{"compound": "titanium disilicide", "space_group": "Fddd, #70", "system": "germanium substitutional on titanium (Ge_{Ti}), with a the shortest axis and c the longest", "method": "RPBE", "remark": "not checked against measurements", "defect formation energy relative to the lowest-energy Ge site at the Ti-rich limit where a native defect becomes spontaneous [eV]": 4.91, "defect formation energy relative to the lowest-energy Ge site at the Si-rich limit where a native defect becomes spontaneous [eV]": 0.00, "ΔE_f relative to the most stable Ge site (midpoint chemical potentials) [eV]": 2.38}
{"compound": "ruthenium monosilicide", "space_group": "Pm-3m, #221", "system": "germanium substitutional on silicon (Ge_{Si})", "method": "DFT-r2SCAN", "remark": "not checked against measurements", "defect formation energy relative to the lowest-energy Ge site at the Ru-rich limit where a native defect becomes spontaneous [eV]": 0.00, "defect formation energy relative to the lowest-energy Ge site at the Si-rich limit where a native defect becomes spontaneous [eV]": 0.00, "ΔE_f relative to the most stable Ge site (midpoint chemical potentials) [eV]": 0.00}
{"compound": "niobium disilicide", "space_group": "P6_222, #180", "system": "germanium substitutional on niobium (Ge_{Nb})", "method": "RPBE", "remark": "not checked against measurements", "defect formation energy relative to the lowest-energy Ge site at the Nb-rich limit where a native defect becomes spontaneous [eV]": 6.23, "defect formation energy relative to the lowest-energy Ge site at the Si-rich limit where a native defect becomes spontaneous [eV]": 0.00, "ΔE_f relative to the most stable Ge site (midpoint chemical potentials) [eV]": 3.08}
{"compound": "nickel disilicide", "space_group": "Fm-3m, #225", "system": "germanium substitutional on silicon (Ge_{Si})", "method": "DFT-PBEsol", "remark": "not checked against measurements; the real crystal may never be dilute in its defects", "defect formation energy relative to the lowest-energy Ge site at the Ni-rich limit where a native defect becomes spontaneous [eV]": 0.00, "defect formation energy relative to the lowest-energy Ge site at the Si-rich limit where a native defect becomes spontaneous [eV]": 0.00, "ΔE_f relative to the most stable Ge site (midpoint chemical potentials) [eV]": 0.00}